* Sc2RuPt [P4/mmm]: HSE06 elastic tensor component C33 297.3 GPa, elastic tensor component C44 68.58 GPa, νH 0.279, longitudinal wave velocity of the polycrystalline aggregate 5.272 km s⁻¹, aggregate shear-wave velocity VS 2.919 km s⁻¹, Debye temperature ΘD from the average sound velocity 377.9 K
* BaPtZn2Si [I4mm]: PBEsol elastic tensor component C33 127.8 GPa, elastic tensor component C44 38.97 GPa, νH 0.330, longitudinal wave velocity of the polycrystalline aggregate 3.845 km s⁻¹, aggregate shear-wave velocity VS 1.938 km s⁻¹, Debye temperature ΘD from the average sound velocity 238.4 K
* Mo3GaC2 [P63/mmc]: PBEsol elastic tensor component C33 359.0 GPa, elastic tensor component C44 128.1 GPa, νH 0.292, longitudinal wave velocity of the polycrystalline aggregate 6.714 km s⁻¹, aggregate shear-wave velocity VS 3.639 km s⁻¹, Debye temperature ΘD from the average sound velocity 525.8 K
* RbAlSbH [P3m1]: PBEsol elastic tensor component C33 30.11 GPa, elastic tensor component C44 15.65 GPa, νH 0.240, longitudinal wave velocity of the polycrystalline aggregate 3.661 km s⁻¹, aggregate shear-wave velocity VS 2.141 km s⁻¹, Debye temperature ΘD from the average sound velocity 238.2 K
* Zr4GeSi [I422]: PBEsol elastic tensor component C33 244.1 GPa, elastic tensor component C44 113.3 GPa, direction-averaged Drude plasma frequency 3.557 eV, in-plane Drude plasma frequency 2.880 eV, bare c-axis plasma frequency ωp,c 4.624 eV, ρ0λ averaged over transport directions 18.68 10⁻¹⁶ Ω m²
* Mg2GeSe4 [I-42m]: HSE06 elastic tensor component C33 35.45 GPa, elastic tensor component C44 20.48 GPa, νH 0.310, longitudinal wave velocity of the polycrystalline aggregate 3.546 km s⁻¹, aggregate shear-wave velocity VS 1.860 km s⁻¹, Debye temperature ΘD from the average sound velocity 204.3 K
* GaSc4N5 [I-4]: PBEsol elastic tensor component C33 182.1 GPa, elastic tensor component C44 70.49 GPa, frequency of the highest optical mode at Γ in the computed cell 599.9 1/cm, νH 0.365, longitudinal wave velocity of the polycrystalline aggregate 7.406 km s⁻¹, aggregate shear-wave velocity VS 3.411 km s⁻¹
* TiV2SiC4 [P3m1]: HSE06 elastic tensor component C33 342.9 GPa, elastic tensor component C44 61.29 GPa, νH 0.331, longitudinal wave velocity of the polycrystalline aggregate 8.792 km s⁻¹, aggregate shear-wave velocity VS 4.423 km s⁻¹, Debye temperature ΘD from the average sound velocity 657.0 K
* ordered K2S0.5Te0.5 [R-3m]: PBEsol elastic tensor component C33 27.51 GPa, elastic tensor component C44 8.96 GPa, νH 0.301, longitudinal wave velocity of the polycrystalline aggregate 3.438 km s⁻¹, aggregate shear-wave velocity VS 1.835 km s⁻¹, Debye temperature ΘD from the average sound velocity 180.8 K
* Sr2AuCu [R3m]: PBEsol elastic tensor component C33 27.35 GPa, elastic tensor component C44 6.65 GPa, direction-averaged Drude plasma frequency 3.732 eV, in-plane Drude plasma frequency 3.700 eV, ρ0λ averaged over transport directions 20.96 10⁻¹⁶ Ω m², (ρλ)_ab 21.41 10⁻¹⁶ Ω m²
* LaFeAl4Ge2 [R-3m]: PBEsol elastic tensor component C33 152.8 GPa, elastic tensor component C44 55.15 GPa, νH 0.274, longitudinal wave velocity of the polycrystalline aggregate 5.614 km s⁻¹, aggregate shear-wave velocity VS 3.135 km s⁻¹, Debye temperature ΘD from the average sound velocity 388.3 K
* Hf3RuZn2 [P4/mmm]: PBEsol elastic tensor component C33 179.4 GPa, elastic tensor component C44 81.77 GPa, direction-averaged Drude plasma frequency 2.350 eV, in-plane Drude plasma frequency 2.270 eV, bare c-axis plasma frequency ωp,c 2.503 eV, ρ0λ averaged over transport directions 36.39 10⁻¹⁶ Ω m²
* Ca3MoO6 [R-3]: PBEsol elastic tensor component C33 158.1 GPa, elastic tensor component C44 45.36 GPa, νH 0.310, longitudinal wave velocity of the polycrystalline aggregate 6.915 km s⁻¹, aggregate shear-wave velocity VS 3.626 km s⁻¹, Debye temperature ΘD from the average sound velocity 505.9 K
* Y3OsZn2 [P4/mmm]: PBEsol elastic tensor component C33 101.0 GPa, elastic tensor component C44 51.01 GPa, νH 0.297, longitudinal wave velocity of the polycrystalline aggregate 4.185 km s⁻¹, aggregate shear-wave velocity VS 2.250 km s⁻¹, Debye temperature ΘD from the average sound velocity 271.4 K
* Ti4GaB2S [P-6m2]: PBEsol elastic tensor component C33 232.0 GPa, elastic tensor component C44 108.2 GPa, νH 0.235, longitudinal wave velocity of the polycrystalline aggregate 7.326 km s⁻¹, aggregate shear-wave velocity VS 4.313 km s⁻¹, Debye temperature ΘD from the average sound velocity 595.7 K
* Ag8Ge [I4/mmm]: PBEsol elastic tensor component C33 138.1 GPa, elastic tensor component C44 47.46 GPa, frequency of the highest optical mode at Γ in the computed cell 153.6 1/cm, νH 0.380, longitudinal wave velocity of the polycrystalline aggregate 3.868 km s⁻¹, aggregate shear-wave velocity VS 1.701 km s⁻¹